First-principles data

## ScGe₂SbS₅ (P3m1)
rVV10 results
harmonic average of the effective mass of holes over crystal directions: 1.335 m₀

## Re3S4Cl (P-1)
DFT (LDA) results
harmonic average of the effective mass of holes over crystal directions: 0.716 m₀

## Na₂Li₂B₂O₅ (P1)
DFT (LDA) results
harmonic average of the effective mass of holes over crystal directions: 3.485 m₀

## InAlO₃ (R3c)
DFT (r2SCAN) results
harmonic average of the effective mass of holes over crystal directions: 2.763 m₀

## 2H-WSSe (P63mc), sheet, 2 layers
PBE+D3(BJ) results
harmonic average of the effective mass of holes over crystal directions: 1.070 m₀

## beta-CdH₂O₂, nanosheet, 2-layer
DFT (LDA) results
remark: doubtful
harmonic average of the effective mass of holes over crystal directions: 1.090 m₀

## Ge₂SSe (P2₁/m)
DFT (LDA) results
harmonic average of the effective mass of holes over crystal directions: 0.352 m₀

## Mg₃Zn₂HgO₆ (C2)
revPBE+D3(BJ) results
harmonic average of the effective mass of holes over crystal directions: 0.700 m₀

## MgAl₂Se₄ (Fd-3m)
PBEsol+U results
harmonic average of the effective mass of holes over crystal directions: 0.618 m₀

## Ca₃ZnF₈ (Pm-3m)
PBE+D3(BJ) results
harmonic average of the effective mass of holes over crystal directions: 2.987 m₀

## SnPtSSe₃ (Pm)
GLLB-SC results
harmonic average of the effective mass of holes over crystal directions: 0.300 m₀

## ScZnAlO₄ (Imma)
DFT-PBEsol results
harmonic average of the effective mass of holes over crystal directions: 0.927 m₀

## ZnCd₃Te₂Se₂ (Cmm2)
DFT-PBEsol results
harmonic average of the effective mass of holes over crystal directions: 0.159 m₀
formation energy referenced to the P-43m phases of ZnCd₃Te₄ and ZnCd₃Se₄: 15.87 meV/atom

## Sb8Te5S7 (Pm)
DFT (LDA) results
harmonic average of the effective mass of holes over crystal directions: 0.411 m₀

## NaLiSi₄N₆ (Cm)
optB88-vdW results
harmonic average of the effective mass of holes over crystal directions: 2.610 m₀
formation energy referenced to the Cmc21 phases of NaSi₂N₃ and LiSi₂N₃: 10.69 meV/atom

## NaCl-type SrS
r²SCAN+D3(BJ) results
harmonic average of the effective mass of holes over crystal directions: 0.552 m₀

## Be₃Zn₃S₄Se₂ (Cm)
DFT-PBE results
harmonic average of the effective mass of holes over crystal directions: 0.426 m₀
G_VRH: 41.57 GPa
polycrystalline Young's modulus (Hill): 105.1 GPa

## CrOCl (Pmmn), nanosheet, 2-layer
rVV10 results
harmonic average of the effective mass of holes over crystal directions: 0.738 m₀
highest spin magnetic moment among all atomic sites: 2.400 μ_B

## 2H-MoTe2 (P63/mmc), sheet, 2 layers
rev-vdW-DF2 results
remark: doubtful
harmonic average of the effective mass of holes over crystal directions: 8.117 m₀

## Zn3CdTeSe3 (R3m)
optB88-vdW results
harmonic average of the effective mass of holes over crystal directions: 0.197 m₀

## Al₂PSb (P-4m2)
DFT-PBEsol results
harmonic average of the effective mass of holes over crystal directions: 0.235 m₀

## Zn₆Se₃TeS₂ (P2)
DFT-PBEsol results
harmonic average of the effective mass of holes over crystal directions: 0.356 m₀
G_VRH: 34.88 GPa
polycrystalline Young's modulus (Hill): 90.21 GPa
ω_max(Γ) of the simulation cell: 295.6 cm-1
formation energy referenced to the P2 phases of Zn₂SeTe and Zn₂SeS: 13.35 meV/atom
ν_VRH: 0.293

## ScAlO₃ (C2/m)
DFT-PBE results
remark: doubtful
harmonic average of the effective mass of holes over crystal directions: 2.307 m₀

## Al₂AsSb (Pmn2₁)
DFT-PBE results
harmonic average of the effective mass of holes over crystal directions: 0.344 m₀
G_VRH: 33.56 GPa
polycrystalline Young's modulus (Hill): 84.16 GPa
ν_VRH: 0.254
Vickers hardness H_V from an empirical formula: 5.067 GPa
polycrystalline P-wave velocity: 5.111 km s⁻¹

## In2GaAlSe3S3 (P1)
DFT (r2SCAN) results
harmonic average of the effective mass of holes over crystal directions: 0.695 m₀
formation energy referenced to the R3 phases of In₂GaAlSe₆ and In₂GaAlS₆: 11.24 meV/atom

## TiSn₂S₃Se₃ (R3)
r²SCAN+D3(BJ) results
remark: doubtful: the gap is so narrow that the bands may be inverted
harmonic average of the effective mass of holes over crystal directions: 0.461 m₀

## In₆Al₅GaP₁₀As₂ (P1)
SCAN results
harmonic average of the effective mass of holes over crystal directions: 0.248 m₀

## LiGaS₂ (Pmn2₁)
AM05 results
harmonic average of the effective mass of holes over crystal directions: 1.060 m₀

## BiSbS₃ (P2₁/m), nanosheet, 2-layer
DFT (r2SCAN) results
remark: doubtful
harmonic average of the effective mass of holes over crystal directions: 1.285 m₀

## Sn₂S₃Se (Cm)
r²SCAN+D3(BJ) results
remark: doubtful
harmonic average of the effective mass of holes over crystal directions: 0.583 m₀

## BN (P-6m2)
DFT-PBEsol results
remark: doubtful
harmonic average of the effective mass of holes over crystal directions: 0.904 m₀

## Mg₂AsI (R3m)
DFT-PBE results
remark: doubtful
harmonic average of the effective mass of holes over crystal directions: 0.335 m₀